Relaxed structures from a DFT study of interstitial Na near the interface of SiO2 on Si3N4

They can include metastable forms and reference structures, such as a clean host or a free molecule. Learned potentials proposed many of the starting structures, and made any amorphous part.

A periodic cell (H22N162NaO150Si194, charge +1), relaxed in HSE06:
529
Lattice="11.3 11.3 0 -11.3 11.3 0 0.0291 0.0511 25.4063" pbc="T T T"
O -4.991 10.13 0.123
O 6.305 10.152 0.137
Si -4.424 8.61 0.236
Si 6.87 8.634 0.234
Si -8.086 9.721 0.298
Si 3.22 9.735 0.309
O -0.792 10.58 0.329
O 10.502 10.587 0.324
N 1.795 17.772 0.347
O -2.278 5.893 0.362
N 1.808 6.474 0.362
N -0.57 7.866 0.444
O -2.302 17.19 0.376
N -0.581 19.166 0.429
Si -1.664 2.261 0.695
Si -1.638 13.531 0.671
O 5.009 5.926 0.794
N -7.104 8.365 0.806
N 4.202 8.374 0.817
O 5.001 17.22 0.791
N 1.688 9.264 0.889
O -0.207 14.245 0.946
N 1.677 20.563 0.877
O -0.214 2.956 0.956
Si 1.15 2.026 1.059
N -7.519 11.139 1.08
N 3.78 11.151 1.09
Si 1.17 13.324 1.06
Si -5.169 16.098 1.057
Si 6.137 16.101 1.081
N -2.993 3.104 1.3
Si 3.47 3.835 1.332
Si -5.792 10.884 1.265
Si 5.513 10.927 1.276
N -2.983 14.379 1.254
Si 3.489 15.14 1.328
Si -1.285 6.615 1.412
Si -1.282 17.916 1.402
N -5.017 12.317 1.583
N 6.273 12.35 1.617
O -8.744 13.844 1.681
O 2.565 13.851 1.684
N 5.096 14.82 1.729
N -4.672 7.96 1.824
N 6.632 7.967 1.828
N -2.023 12.168 1.825
N 9.267 12.176 1.824
N -6.212 14.824 1.75
Si -0.662 11.12 1.883
Si 10.62 11.132 1.88
N -0.084 5.518 2.021
Si 1.535 6.139 1.981
Si -3.513 12.886 2.045
N -0.091 16.813 2.003
Si 1.533 17.44 1.968
Si 7.781 12.905 2.078
N 0.68 0.885 2.214
N 0.688 12.183 2.214
N 2.721 16.27 2.34
N 2.727 4.967 2.352
N -4.183 5.286 2.43
Si -6.266 8.407 2.367
Si 5.046 8.438 2.371
N -4.194 16.566 2.437
Si 1.317 9.198 2.583
Si 1.302 20.494 2.571
Si -5.783 13.408 2.666
Si 5.525 13.465 2.726
Si -3.212 15.181 2.745
Si -3.261 3.899 2.809
N -6.09 10.05 2.791
N 5.219 10.073 2.795
N -2.148 7.111 2.896
H -1.017 9.052 2.946
N -0.305 9.769 2.86
Si -7.543 11.006 2.871
Si 3.765 11.032 2.885
Si -3.895 18.235 2.939
N -2.152 18.399 2.897
H -1.028 20.361 2.943
N -0.317 21.076 2.851
Si -3.904 6.924 2.952
N 1.505 7.546 3.101
N 1.468 18.846 3.08
N 7.081 13.85 3.416
N -4.231 13.859 3.373
Si -0.321 4.623 3.469
H 3.463 7.201 3.535
N -8.917 10.186 3.506
N 2.398 10.184 3.518
Si -0.306 15.922 3.454
H 3.626 18.18 3.465
N -6.983 12.56 3.614
N 4.312 12.573 3.634
N -1.807 3.852 3.748
N -6.9 7.487 3.684
N 4.413 7.504 3.691
N 0.88 14.724 3.737
N -1.802 15.151 3.726
Si 0.705 1.691 3.823
N 0.878 3.425 3.756
Si 0.715 12.993 3.826
Si 2.385 15.54 3.846
Si 2.373 4.242 3.853
H -1.566 1.891 4.109
H -1.573 13.142 4.071
Na -5.561 15.776 4.282
N -0.837 1.281 4.443
N -0.829 12.578 4.445
Si -1.656 6.721 4.532
Si -1.657 18.006 4.533
N 6.802 7.345 4.574
N -4.48 7.384 4.574
N -0.15 17.293 4.644
N -0.149 6.003 4.652
Si 1.326 6.917 4.746
N 2.404 16.964 4.731
Si 1.339 18.219 4.725
N 2.394 5.656 4.75
N -9.333 12.448 4.891
N 1.963 12.442 4.9
N 3.489 3.541 4.968
N 3.432 14.827 4.993
N -2.873 5.559 5.107
Si -9.406 10.718 5.094
Si 1.894 10.719 5.102
Si -7.772 13.157 5.09
Si 3.527 13.164 5.106
N -2.899 16.832 5.107
Si -6.061 7.207 5.155
Si 5.221 7.276 5.181
H -3.831 13.672 5.186
H 7.421 13.758 5.203
Si -2.261 15.308 5.448
Si -2.278 4.028 5.466
N 0.328 10.408 5.674
N 0.326 21.716 5.664
N -2.043 7.781 5.843
Si -1.014 11.603 5.778
Si 10.278 11.606 5.775
N -2.055 19.064 5.844
Si -3.524 6.853 5.918
N -3.237 14.003 5.949
Si -3.525 18.14 5.929
Si 3.278 5 5.989
N 4.854 5.684 6.032
N 8.064 14.01 5.962
Si 3.304 16.29 5.96
N 4.863 16.967 6.015
N 1.859 7.69 6.228
N -8.231 10.142 6.233
N 3.065 10.142 6.247
N 1.853 18.996 6.21
N -2.382 10.682 6.268
N 8.917 10.672 6.267
H -0.489 5.042 6.394
H -5.751 10.673 6.414
H 5.546 10.676 6.414
H -0.457 16.303 6.366
N -6.241 8.277 6.546
N 5.056 8.297 6.578
N -1.147 4.325 6.671
N -7.121 12.836 6.666
N 4.174 12.835 6.683
N -1.135 15.606 6.651
Si -7.949 8.521 6.793
Si 3.339 8.535 6.826
Si -2.013 9.085 6.891
Si -2.009 20.379 6.892
Si -7.023 11.129 6.964
Si 4.278 11.135 6.972
N -0.576 0.846 7.312
N -0.57 12.15 7.313
N 2.273 5.167 7.391
N -4.305 6.557 7.391
Si 0.351 10.637 7.382
N 2.279 16.468 7.369
Si 5.788 16.572 7.428
N -4.311 17.858 7.402
Si 0.351 21.937 7.373
Si -3.832 13.784 7.548
Si -5.515 16.582 7.463
Si 7.465 13.788 7.552
N -5.244 14.849 7.619
N 6.061 14.843 7.646
N -3.614 9.164 7.729
N 7.693 9.158 7.736
Si -3.324 10.896 7.743
Si 7.98 10.896 7.747
Si 1.83 18.091 7.741
Si 1.824 6.792 7.763
Si -4.98 8.136 7.846
Si 6.328 8.143 7.872
N -0.548 9.281 7.948
N -4.51 12.173 7.903
N 6.793 12.166 7.912
N -0.544 20.577 7.938
N -9.673 11.51 8.132
N 1.628 11.507 8.139
Si -6.631 13.844 8.079
Si 4.674 13.849 8.087
Si -1.047 15.095 8.245
N 0.578 3.155 8.268
Si -1.056 3.796 8.255
N 3.166 7.684 8.339
N 0.584 14.458 8.264
N 3.165 18.991 8.32
Si 0.523 1.49 8.408
Si 0.531 12.794 8.409
N -2.376 2.711 8.507
N -2.377 14.016 8.498
Si 1.946 4.055 8.646
Si 1.956 15.364 8.629
N 4.211 10.84 8.696
N -7.091 10.853 8.689
N 4.902 16.843 8.844
N 4.897 5.54 8.869
N 0.577 6.95 8.948
N -8.038 14.385 8.873
N 3.263 14.387 8.877
N 0.582 18.249 8.934
N -2.43 11.166 9.18
N 8.875 11.159 9.185
Si -5.641 11.673 9.228
Si 5.66 11.669 9.233
Si 0.231 8.607 9.303
Si 0.238 19.903 9.294
Si -8.714 10.972 9.426
Si 2.588 10.971 9.433
Si 4.298 18.317 9.437
Si 4.297 7.018 9.461
N 5.619 8.144 9.473
N -5.685 8.15 9.456
N -1.083 4.856 9.6
Si -1.894 12.759 9.579
Si 9.404 12.755 9.583
N -1.081 16.163 9.582
H -6.048 16.271 9.627
H 5.273 16.286 9.604
N -6.204 13.166 9.694
N 5.09 13.156 9.702
N 1.686 9.548 9.86
N 1.687 20.85 9.854
N -0.215 1.261 9.965
N -0.215 12.566 9.964
H -1.922 16.126 10.138
H -1.925 4.82 10.155
N 1.705 4.83 10.17
Si 0.241 5.74 10.214
N 1.708 16.132 10.158
Si 0.247 17.042 10.2
N 6.465 10.646 10.291
N -4.837 10.652 10.286
Si -7.737 13.597 10.412
Si 3.561 13.597 10.413
Si -3.253 11.183 10.673
Si 8.05 11.177 10.677
N -8.894 12.296 10.656
N 2.404 12.295 10.661
Si -5.431 9.141 10.838
N -0.398 8.683 10.893
Si 5.869 9.143 10.853
N -0.396 19.982 10.883
N 3.86 6.492 11.043
H -2.501 7.041 11.039
N -2.861 12.88 10.972
N 8.438 12.874 10.976
N 3.864 17.793 11.026
H -2.501 18.342 11.033
Si 2.928 16.323 11.345
Si 0.647 0.857 11.369
Si 2.923 5.021 11.358
Si 0.647 12.159 11.369
Si 1.173 9.211 11.463
Si 1.175 20.511 11.456
N -7.631 14.776 11.705
N 3.668 14.776 11.704
N -0.134 6.256 11.844
Si -1.331 7.541 11.771
N -0.131 17.554 11.833
Si -1.328 18.84 11.764
O -4.244 8.749 11.908
O 7.054 8.746 11.92
N -6.824 9.17 11.904
N 4.473 9.17 11.914
N -2.593 10.761 12.223
N 8.709 10.758 12.228
Si -7.533 7.637 12.311
Si 3.764 7.638 12.325
N -10.346 10.675 12.264
N 0.953 10.677 12.268
N 2.037 8.015 12.396
N 2.04 19.315 12.386
Si -2.217 12.473 12.484
Si 9.083 12.47 12.488
N -0.512 1.591 12.588
N -0.513 12.893 12.588
O 2.228 5.417 12.782
O 2.234 16.719 12.771
Si 1.152 6.619 12.938
O -5.702 16.042 12.934
O 5.601 16.04 12.93
Si 1.155 17.918 12.927
Si -3.856 9.938 12.994
Si 7.445 9.938 13.001
N -5.206 11.061 13.021
N 6.094 11.061 13.026
N -1.691 8.17 13.319
Si -6.68 10.24 13.306
Si 4.619 10.242 13.315
Si -6.773 14.834 13.254
Si 4.527 14.834 13.251
N -1.691 19.465 13.314
H -1.12 8.982 13.524
O -8.028 11.121 13.502
O 3.271 11.121 13.511
H -1.117 20.275 13.521
O -5.89 13.54 13.579
O 5.41 13.54 13.582
N -6.642 7.055 13.744
O -3.26 12.942 13.66
O 8.041 12.941 13.663
N 4.656 7.055 13.755
Si -9.587 10.746 13.786
Si 1.71 10.748 13.791
Si -5.29 5.964 13.908
O -3.845 6.756 13.883
Si -4.789 12.444 13.945
Si 6.511 12.446 13.949
Si -5.291 17.264 13.914
O -3.847 18.055 13.887
Si 0.117 1.88 14.13
Si 0.115 13.183 14.13
O 1.178 3.086 14.198
O 1.176 14.389 14.199
O 0.84 6.891 14.515
Si -2.89 7.943 14.518
O 0.841 18.19 14.504
Si -2.887 19.24 14.517
O 3.594 3.73 14.607
N -3.729 9.444 14.642
N 7.575 9.443 14.647
O -10.362 11.869 14.609
O 0.934 11.872 14.611
O 3.594 15.031 14.606
O 1.522 9.43 14.672
O 1.525 20.727 14.665
N -6.446 9.547 14.888
N 4.857 9.548 14.895
O -1.05 2.141 15.191
Si -6.777 7.92 15.236
Si 4.523 7.922 15.246
O -1.053 13.443 15.191
O -5.098 5.165 15.315
O -5.101 16.463 15.32
Si 2.24 3.291 15.418
Si 2.242 14.592 15.417
Si 1.537 19.325 15.45
Si 1.536 8.029 15.458
O -4.904 11.832 15.457
O 6.398 11.832 15.46
Si -5.012 10.194 15.623
Si 6.293 10.195 15.627
O 3.054 7.636 15.829
O 3.055 18.93 15.821
O -2.188 7.762 15.958
O -2.184 19.059 15.955
O -8.879 13.179 16.246
O 2.421 13.179 16.245
O -5.662 7.401 16.319
O 5.638 7.399 16.328
O 1.531 4.37 16.451
O 1.534 15.67 16.452
Si -4.965 5.971 16.705
Si -4.963 17.27 16.71
Si -1.056 1.982 16.792
O -0.793 5.802 16.834
Si -1.057 13.284 16.792
O -0.789 17.101 16.832
O 0.828 8.248 16.882
O 0.828 19.547 16.873
Si -2 6.793 17.234
O -5.141 9.969 17.234
O 6.164 9.968 17.237
O -2.542 12.841 17.169
O 8.758 12.838 17.166
Si -1.997 18.091 17.233
O 0.093 0.966 17.271
O -3.475 6.102 17.33
O 0.092 12.267 17.269
O -3.471 17.4 17.329
Si 0.211 4.666 17.392
Si -9.603 12.199 17.375
Si 1.697 12.2 17.373
Si 0.214 15.965 17.392
O -0.723 3.368 17.509
O -9.327 10.578 17.486
O 1.972 10.579 17.487
O -0.721 14.668 17.51
O -5.819 16.426 17.745
O 5.477 16.426 17.738
Si 1.225 9.257 18.101
Si 1.224 20.554 18.095
O -6.605 14.093 18.386
O 4.694 14.092 18.378
Si 7.98 13.086 18.548
Si -5.457 10.769 18.614
Si 5.843 10.77 18.615
Si -3.318 13.084 18.552
O -4.013 14.547 18.596
O 7.285 14.548 18.585
O -1.641 7.515 18.654
O -0.2 9.697 18.74
O -4.453 11.996 18.712
O 6.845 11.998 18.713
O -9.025 12.872 18.733
O 2.275 12.873 18.731
Si -5.486 15.209 18.738
Si 5.812 15.21 18.73
O -1.64 18.813 18.653
O -0.2 20.994 18.734
O -6.909 11.463 18.761
O 4.39 11.462 18.758
O 0.594 5.077 18.892
O 0.593 16.376 18.893
Si -7.462 12.941 19.135
Si 3.839 12.941 19.13
O 2.103 8.404 19.193
O 2.1 19.698 19.186
Si -1.319 8.844 19.544
Si -1.319 20.143 19.54
O -2.245 12.796 19.717
O 9.054 12.799 19.712
O -2.733 9.579 19.779
O 8.566 9.575 19.776
O -5.259 9.833 19.928
O 6.04 9.834 19.93
O 3.845 6.569 20.214
O -5.549 15.927 20.177
O 5.749 15.924 20.17
O 3.844 17.865 20.209
Si 0.741 4.965 20.491
Si 2.509 7.47 20.473
Si 0.744 16.262 20.491
Si 2.508 18.766 20.468
O 1.843 3.807 20.731
O -7.374 13.404 20.679
O 3.93 13.404 20.674
O 1.844 15.103 20.728
O 1.319 6.435 20.91
Si -3.927 9.839 20.855
Si 7.373 9.841 20.853
O 1.319 17.733 20.91
O -0.696 20.043 21.049
Si 4.845 5.612 21.078
O -0.695 8.741 21.053
Si 4.846 16.91 21.073
Si -2.331 12.283 21.246
Si 8.97 12.287 21.242
O -0.642 4.543 21.283
O -0.639 15.838 21.286
Si 3.139 3.241 21.509
O -3.634 11.32 21.499
O 7.668 11.321 21.496
Si 3.142 14.538 21.506
O -1.064 11.355 21.621
O 10.238 11.359 21.612
O 2.873 8.449 21.724
O 2.871 19.749 21.716
O -2.333 2.402 22.035
O 3.999 4.541 21.959
O -5.5 6.525 21.977
O 5.797 6.526 21.987
O -4.031 8.706 22.009
O 7.269 8.709 22.01
O -2.332 13.699 22.041
O 4 15.839 21.955
Si -0.464 9.949 22.137
Si -0.465 21.253 22.132
Si -1.256 3.549 22.449
O -10.189 10.257 22.369
O 1.112 10.254 22.376
Si -1.25 14.844 22.451
O -8.631 13.767 22.823
O 2.671 13.761 22.817
Si -4.484 7.395 22.867
Si 6.813 7.402 22.871
O -0.012 2.686 22.994
Si -9.119 9.199 22.956
Si 2.185 9.2 22.965
O -0.01 13.98 23.001
O -3.203 6.485 23.28
O -3.207 17.788 23.285
O -1.167 9.45 23.502
O -1.173 20.757 23.496
Si 1.407 2.941 23.676
O -1.968 4.326 23.685
Si 1.414 14.238 23.676
O -1.963 15.625 23.689
O 1.455 4.618 23.767
O 1.281 8.14 23.805
O 1.453 15.915 23.753
O 1.271 19.442 23.792
O 3.678 6.547 24.018
O 3.675 17.843 24.01
O -8.087 9.82 24.058
O 3.216 9.823 24.067
Si -2.96 5.36 24.432
N -5.182 7.773 24.389
N 6.116 7.786 24.394
Si -2.957 16.66 24.428
Si 2.543 5.506 24.589
Si 2.541 16.802 24.581
H -1.75 1.833 24.728
H -1.726 13.089 24.71
O 1.499 1.891 24.91
O 1.509 13.186 24.909
O -4.369 4.766 25.022
O -4.37 16.053 25.013
Si -6.59 7.159 25.13
Si 4.708 7.172 25.136
Si -1.335 9.26 25.09
Si -1.34 20.57 25.083
O 3.369 4.244 25.195
O 3.354 15.537 25.188
Si 1.083 7.989 25.393
O -2.849 8.877 25.37
O 8.445 8.887 25.367
Si 1.075 19.288 25.38
